First-principles data

ordered Sn0.375Si0.625 (space group Pmm2) / PET-OMAD-S (machine-learned potential) / Debye temperature (elastic): 301.1 K